Simulation summary

| Crystal | Case | Theory | Remark | Base-10 logarithm of the unimolecular rate constant from the adsorbed state in s⁻¹ at 250 °C |
|---|---|---|---|---|
| bare W(110) slab | reaction Mo(MeCp)(CO)2(NO) → Mo(MeCp)(CO)(NO)* + CO* (Mo(MeCp)(CO)2(NO) = dicarbonyl(methylcyclopentadienyl)(nitrosyl)molybdenum) at a full inhibitor layer of acetic acid (bound by AcOH → C2H3O2* + ½ H2; 7.4 per nm²), lateral cell area 1.48 nm², under 10 Pa of gas | transition-state theory on rev-vdW-DF2//r2SCAN+rVV10 | not checked against measurements; the inhibitors move aside, over an unknown barrier; with estimated vibrations | -10.8 |
| a-SiO2 with a surface OH coverage of 4.1 per nm² | reaction hexyne → C6H10(HO)* (in which the surface's Si-O bond parts, with what it took from the surface in brackets; hexyne = 3-hexyne), lateral cell area 1.45 nm², under 10 Pa of gas | transition-state theory on ωB97M-V//r2SCAN+rVV10 | r2SCAN+rVV10 missed its lab check on sticking probabilities; one patch of a glass that a learned potential made; the slab has a lower form; with estimated vibrations | -8.6 |
| amorphous Al2O3 with 7.2 OH per nm² | reaction Si3H8 → SiH(SiH3)2* + H*, 1.11 nm² cell, gas at 10 Pa | transition-state theory on optB88-vdW//r2SCAN+rVV10 | r2SCAN+rVV10 missed its lab check on sticking probabilities; a higher saddle may lie on the way; includes a surface proton's move; one patch of a glass that a learned potential made; the slab has a lower form; with estimated vibrations | -3.5 |
| TiN(100) (clean surface) | reaction Ru(EtCp)(dmpd) → Ru(dmpd)* + EtCp* (Ru(EtCp)(dmpd) = (2,4-dimethylpentadienyl)(ethylcyclopentadienyl)ruthenium) at a full inhibitor layer of butanal (bound by butanal → C4H7O* + ½ H2; 5.6 per nm²), less one molecule per cell,, lateral cell area 1.78 nm², under 10 Pa of gas | transition-state theory on optB88-vdW//r2SCAN+rVV10 | not checked against measurements; a structure isn't fully relaxed; a surface atom is drawn up, over an unknown barrier; from a constrained structure, not a true saddle; its electronic state is in doubt; with estimated vibrations | -51.0 |
| a-HfO2 with a surface OH coverage of 6.7 per nm² | reaction [C2H5S]* + HfCp(NMe2)3 → NMe2* + [C2H5S]Hf(C5H5)(NMe2)2 (HfCp(NMe2)3 = (cyclopentadienyl)tris(dimethylamido)hafnium) at a full inhibitor layer of ethanethiol (bound by EtSH + OH* → C2H5S* + H2O; 3.3 per nm²), lateral cell area 1.19 nm², under 10 Pa of gas | transition-state theory on optB88-vdW//r2SCAN+rVV10 | not checked against measurements; an unconfirmed saddle; one patch of a glass that a learned potential made; with estimated vibrations | -2.6 |
| bare Ru(0001) slab | reaction HfCp2Cl2 → C10H9Cl2Hf* + H* (by C-H scission; HfCp2Cl2 = dichlorobis(cyclopentadienyl)hafnium) at a full inhibitor layer of acetylacetone (enol) (bound by Hacac → C5H7O2* + ½ H2; 2.5 per nm²), lateral cell area 1.57 nm², under 10 Pa of gas | transition-state theory on optB88-vdW//r2SCAN+rVV10 | not checked against measurements; an unconfirmed saddle; the inhibitors move aside, over an unknown barrier; with estimated vibrations | -4.4 |
| β-Si3N4(0001) with 6.0 OH and 6.0 NH per nm² | reaction O-H* + MoO2(acac)2 → O-MoO(OH)(acac)2* (MoO2(acac)2 = bis(acetylacetonato)dioxomolybdenum), 1.50 nm² cell, gas at 10 Pa | transition-state theory on HSE06-D3(BJ)//r2SCAN+rVV10 | r2SCAN+rVV10 missed its lab check on sticking probabilities; a higher saddle may lie on the way; an unconfirmed saddle; from a constrained structure, not a true saddle; the slab has a lower form; with estimated vibrations | -1.4 |
| Cu2O(100) with a bridging OH density of 5.6 nm⁻², as a model of the native oxide on Cu | reaction O-H* + Ru(tmm)(CO)3 → O-Ru(CO)3(tmm·H)* (Ru(tmm)(CO)3 = tricarbonyl(trimethylenemethane)ruthenium) at a full inhibitor layer of aniline (bound by aniline + OH* → C6H6N* + H2O; 4.2 per nm²), less one molecule per cell,, lateral cell area 1.43 nm², under 10 Pa of gas | transition-state theory on HSE06-D3(BJ)//r2SCAN+rVV10 | not checked against measurements; from a constrained structure, not a true saddle; with estimated vibrations | -6.7 |